1. Si6As5P, sheet: PET-OMAD-S (machine-learned potential) E_mix (reference: SiP and SiAs sheets of the same type) 2.040 meV atom⁻¹